DFT results

Calculations on one N2 molecule on free-standing monolayer 1H-MoS2 with two S vacancies, one in each face at the closest possible separation with r2SCAN+rVV10 (remark: r2SCAN+rVV10 missed its lab check on the few such cases measured; the gas bonds to the opening on its way, and may stay there; the molecule can also react with the sheet) yield a ΔE (free gas → permeation TS) of 0.74 eV and an energy barrier Eb for crossing the membrane from the physisorption well of 0.89 eV.
With rev-vdW-DF2 on r2SCAN+rVV10 geometries, we obtain for one He atom on free-standing monolayer 1H-MoS2 with a vacancy of one Mo and three of its S neighbours (cut from the upper face) (remark: r2SCAN+rVV10 missed its lab check on the few such cases measured; the defect has reconstructed, with an atom moved to another site; partly strain, at r2SCAN+rVV10's lattice constant) a ΔE (free gas → permeation TS) of 1.92 eV and an Eb for crossing the sheet from the upper-side physisorption well of 1.94 eV.
Calculations on one CH4 molecule on suspended monolayer hexagonal BN with a 13-atom hole of the three rings around one B whose 9 rim atoms are each passivated by one H with r2SCAN+rVV10 (remark: r2SCAN+rVV10 missed its lab check on the few such cases measured; only a gas that has settled in a well meets a barrier) yield a ΔE (free gas → permeation TS) of -0.164 eV.
Calculations on one Ar atom on free-standing graphene with a four-atom hole (one C and its three neighbours) with r2SCAN+rVV10 (remark: r2SCAN+rVV10 missed its lab check on the few such cases measured) yield a ΔE (free gas → permeation TS) of 4.80 eV and an adsorption energy E_ads in the physisorbed state (negative when bound) of -0.113 eV.